DFT results

Formula; Symmetry; Case; Method; Remark; Result
CaRh2P2; I4/mmm; r2SCAN structure; r²SCAN + SOC + Boltzmann transport with a constant mean free path; not checked against measurements; "three-axis-averaged transverse orbital Δρ/ρ(0) at Bℓ = 100 T nm (ℓ the mean free path) 1.5 %; three-axis-averaged transverse orbital Δρ/ρ(0) at Bℓ = 1000 T nm (ℓ the mean free path) 57 %; orbital LMR at B × MFP = 100 T nm (mean of three axes) 0.63 %; orbital LMR at B × MFP = 1000 T nm (mean of three axes) 13 %"
a-Al2O3 on a-SiO2; -; "O atom (bonded to 2 Si at 1.61 to 1.62 Å with an angle of 125°; 1.3 Å into the amorphous SiO2 from the interface) in a stack"; r²SCAN ΔSCF on HSE06 geometries; "atoms' shifts narrowly missed their lab check; one small model of the interface; includes this model's interface dipole"; ΔBE(O 1s) vs. the amorphous Al2O3 interior mean 0.61 eV
CsCl-type RhAl(110) with an ordered adlayer of one H atom per primitive surface cell; -; primitive surface cell; r²SCAN; the layer's order was imposed; d_Rh-H (mean, added atom–substrate bonds) 1.85 angstrom
argutite (GeO2); -; Sn substitutional on Ge, uncharged defects at 1E20/cm3, mean over crystal directions; r²SCAN + T-matrix and Boltzmann transport; this method missed its lab check; "suppression of the phonon thermal conductivity at room temperature 14 %; defect contribution to the thermal resistivity at room temperature 2.9 m K/kW"